DFT-r2SCAN run on Sc2NS in P63/mmc, hexagonal finished: n(Sc 3d) per atom summed over filled states = 1.6, barycentre of the filled part of the Sc 3d band referenced to the Fermi energy = -3.42 eV, n(N 2p) per atom summed over filled states = 4.3, barycentre of the filled part of the N 2p band referenced to the Fermi energy = -4.24 eV, n(S 3p) per atom summed over filled states = 4.8, barycentre of the filled part of the S 3p band referenced to the Fermi energy = -4.81 eV
DFT-r2SCAN run on Mg2CuGa2 in C2/m finished: n(Cu 3d) per atom summed over filled states = 9.7, barycentre of the filled part of the Cu 3d band referenced to the Fermi energy = -3.64 eV, n(Ga 4s) per atom summed over filled states = 1.5, barycentre of the filled part of the Ga 4s band referenced to the Fermi energy = -6.49 eV, n(Ga 4p) per atom summed over filled states = 3.0, barycentre of the filled part of the Ga 4p band referenced to the Fermi energy = -2.94 eV
DFT-r2SCAN run on alpha-copper(II) molybdate in P-1, triclinic finished: n(Cu 3d) per atom summed over filled states = 9.1, occupied Cu 3d band centre relative to the VBM = -2.03 eV, n(Mo 4d) per atom summed over filled states = 3.4, occupied Mo 4d band centre relative to the VBM = -4.70 eV, n(O 2p) per atom summed over filled states = 4.8, occupied O 2p band centre relative to the VBM = -3.30 eV
DFT-r2SCAN run on Ti4BBi2 in I4/mcm, tetragonal finished: n(Ti 3d) per atom summed over filled states = 2.9, barycentre of the filled part of the Ti 3d band referenced to the Fermi energy = -1.66 eV, n(B 2p) per atom summed over filled states = 2.6, barycentre of the filled part of the B 2p band referenced to the Fermi energy = -3.00 eV, n(Bi 6s) per atom summed over filled states = 1.7, barycentre of the filled part of the Bi 6s band referenced to the Fermi energy = -11.42 eV
DFT-r2SCAN run on Hf2IrIn in P4/mmm, tetragonal finished: n(In 5p) per atom summed over filled states = 2.4, barycentre of the filled part of the In 5p band referenced to the Fermi energy = -3.03 eV
DFT-r2SCAN run on TaRu3 in Pm-3m, cubic finished: n(Ta 5d) per atom summed over filled states = 3.8, barycentre of the filled part of the Ta 5d band referenced to the Fermi energy = -2.87 eV, n(Ru 4d) per atom summed over filled states = 7.2, barycentre of the filled part of the Ru 4d band referenced to the Fermi energy = -2.66 eV
r²SCAN+rVV10 run on C8HN4O2Rb in P21/c, monoclinic finished: n(Rb 4p) per atom summed over filled states = 6.0, occupied Rb 4p band centre relative to the VBM = -9.13 eV, n(C 2p) per atom summed over filled states = 2.3, occupied C 2p band centre relative to the VBM = -5.74 eV, n(O 2p) per atom summed over filled states = 4.6, occupied O 2p band centre relative to the VBM = -4.06 eV
DFT-r2SCAN run on Ti8AlSb2 in C2/m, monoclinic finished: n(Sb 5p) per atom summed over filled states = 3.8, barycentre of the filled part of the Sb 5p band referenced to the Fermi energy = -3.74 eV
DFT-r2SCAN run on Ca3Pd7Bi4 in C2/m, monoclinic finished: n(Pd 4d) per atom summed over filled states = 9.5, barycentre of the filled part of the Pd 4d band referenced to the Fermi energy = -2.84 eV, n(Bi 6s) per atom summed over filled states = 1.8, barycentre of the filled part of the Bi 6s band referenced to the Fermi energy = -11.33 eV, n(Bi 6p) per atom summed over filled states = 3.6, barycentre of the filled part of the Bi 6p band referenced to the Fermi energy = -3.26 eV
r²SCAN+rVV10 run on TlAg2LaCl6 in R3 finished: n(Tl 6s) per atom summed over filled states = 2.0, occupied Tl 6s band centre relative to the VBM = -3.75 eV, n(Tl 6p) per atom summed over filled states = 0.7, n(Ag 4d) per atom summed over filled states = 9.9, occupied Ag 4d band centre relative to the VBM = -2.02 eV, n(La 5d) per atom summed over filled states = 1.5
r²SCAN+rVV10 run on Ag3SnTe2 in C2/m, monoclinic finished: n(Te 5s) per atom summed over filled states = 1.8, barycentre of the filled part of the Te 5s band referenced to the Fermi energy = -12.13 eV, n(Te 5p) per atom summed over filled states = 4.6, barycentre of the filled part of the Te 5p band referenced to the Fermi energy = -3.58 eV
DFT-r2SCAN run on TiRhIrIn in F-43m, cubic finished: n(In 5s) per atom summed over filled states = 1.1, barycentre of the filled part of the In 5s band referenced to the Fermi energy = -7.36 eV, n(In 5p) per atom summed over filled states = 2.4, barycentre of the filled part of the In 5p band referenced to the Fermi energy = -4.24 eV